First-principles data

bare W(110) versus amorphous Si3N4 with 4.3 F and 4.3 NH per nm², initial uptake of tetrakis(dimethylamido)hafnium after the inhibitor aniline (100 Pa; a full layer wherever it stays), 10 Pa precursor partial pressure
functional: transition-state theory on r2SCAN+rVV10 (no better than guessing on published processes)
remark: this method missed its lab check on sticking probabilities; first steps on ideal surfaces, not a film's selectivity; one patch of a glass that a learned potential made; the slab has a lower form; this approach missed its lab check on selectivity; uptake on W(110) is rough
log10 of the uptake rate on W(110) over that on fluorinated Si3N4 (150 °C): -3.2
log10 of the uptake rate on W(110) over that on fluorinated Si3N4 (250 °C): -2.8
log10 of the uptake rate on W(110) over that on fluorinated Si3N4 (350 °C): -2.4